First-principles data

Q: What does DFT (PBEsol) give for the (10-10) surface of Co4ZnGa3 [R-3m] (4.6 Å film)?
A: The vacuum work function is 4.25 eV.

Task: estimate the WC result for the monoclinic Cu7Rh3(110) surface [No. 12] (3.5 Å film).
Answer: vacuum work function 4.64 eV

Task: estimate the HSE06 hybrid DFT result for the trigonal Mo2W3Nb4(10-10) surface [No. 164] (3.9 Å film).
Answer: vacuum work function 4.09 eV

Q: What does DFT (PBEsol) give for the (001) surface of Y3Pt [Pnma] (16.1 Å film)?
A: The vacuum work function is 3.41 eV.

Task: estimate the r²SCAN+SOC result for the monoclinic Sn3Au3Ca(010) surface [No. 11] (7.0 Å film).
Answer: vacuum work function 4.17 eV

Task: estimate the r2SCAN meta-GGA result for the tetragonal NiLaGe(100) surface [No. 129] (10.5 Å film).
Answer: vacuum work function 2.76 eV

Q: What does mBEEF give for the monoclinic Ga3Ag3Ca(010) surface [No. 11] (10.9 Å film)?
A: The vacuum work function is 3.97 eV.

Task: estimate the optB86b-vdW result for the rhombohedral Sn4AuPd2(0001) surface [No. 166] (9.2 Å film).
Answer: vacuum work function 4.19 eV

Q: What does AM05 give for a (110)-oriented film of Ag5Ba3 (about 9 Å thick, with Ca for the outermost Ba)?
A: The vacuum work function is 2.20 eV.

Q: What does r²SCAN+rVV10 give for the tetragonal NiPdPtMo(110) surface [No. 99] (7.7 Å film)?
A: The vacuum work function is 4.92 eV.

Task: estimate the vdW-DF-cx result for the tetragonal Ir3HfSc2(110) surface [No. 123] (4.4 Å film).
Answer: vacuum work function 3.54 eV

Task: estimate the r2SCAN meta-GGA result for the tetragonal Au4TiMg(110) surface [No. 123] (4.8 Å film).
Answer: vacuum work function 4.52 eV

Q: What does DFT (PBEsol) give for the tetragonal Ir2TiCaGe(100) surface [No. 119] (8.1 Å film)?
A: The vacuum work function is 3.79 eV.

Task: estimate the r2SCAN meta-GGA result for the tetragonal AuRhMg2(110) surface [No. 123] (9.1 Å film).
Answer: vacuum work function 4.34 eV

Q: What does HSE06 hybrid DFT give for the (100) surface of Ag3Cu4 [I4/mmm] (7.1 Å film)?
A: The vacuum work function is 4.05 eV.

Task: estimate the HSE12 result for a (11-20)-oriented film of AgNiPt2 (about 8 Å thick, with Zn for the outermost Ag) (remark: doubtful: the cells may be in different spin or electronic states, so their differences needn't come from the stated change).
Answer: vacuum work function 4.38 eV